Calculated properties

When the recoil ejection of Al from the surface of initially clean Al(100) with 0.8 F atoms added per nm² (Al launched straight out along the surface normal, 8×Al-Al + 1×Al-F bonds, 1.16 Å under the highest atom, A = 1.27 nm², T = 0 K) is calculated with PBEsol on r²SCAN geometries (remark: the same calculation in r2SCAN missed its lab check on differences between elements' cohesive energies), the frozen-atom removal energy (to take neutral Al far away with every atom frozen) is 4.67 eV. We ran r²SCAN+rVV10 on r²SCAN geometries on the recoil ejection of H from the surface of (110)-oriented Si slab with one Si-H bond per top atom, to which 1.6 HCl per nm² is then added (primary knock-on atom H, 1.12 Å deeper than the outermost atom, 1 H–Si bond to the slab, directed along the normal toward vacuum, 1.25 nm² cell, 0 K) (remark: the same calculation in r2SCAN missed its lab check on differences between elements' cohesive energies) and found that its frozen-atom removal energy (to take neutral H far away with every atom frozen) is 3.71 eV. When the recoil ejection of F from the surface of fluorinated monoclinic HfO2(-111), with 18.3 F per nm² (kick along the outward normal to the F atom, which has 1 F-Hf bond to the surface and is outermost, 1.31 nm² cell at 0 K) is calculated with r²SCAN+rVV10 on r²SCAN geometries (remark: not checked against measurements), the frozen-atom removal energy (to take neutral F far away with every atom frozen) is 7.22 eV. We ran DFT-r2SCAN on the recoil ejection of Mo from the surface of initially bare Mo(100), then modified (added S: 5.1 per nm²) (kick along the outward normal to the Mo atom, which has 9 Mo-Mo and 2 Mo-S bonds to the surface and lies 1.06 Å below the highest atom, 0.79 nm² cell at 0 K) (remark: this method missed its lab check on differences between elements' cohesive energies) and found that its frozen-atom removal energy (to take neutral Mo far away with every atom frozen) is 6.43 eV. When the recoil ejection of H from the surface of HF-modified Ge(100) (0.8 HF nm⁻² added to the bare p(2×2) buckled-dimer surface) (primary knock-on atom H, 0.14 Å deeper than the outermost atom, 1 H–Ge bond to the slab, directed along the normal toward vacuum, 1.28 nm² cell, 0 K) is calculated with HSE06 on r²SCAN geometries (remark: the same calculation in r2SCAN missed its lab check on differences between elements' cohesive energies), the frozen-atom removal energy (to take neutral H far away with every atom frozen) is 3.11 eV.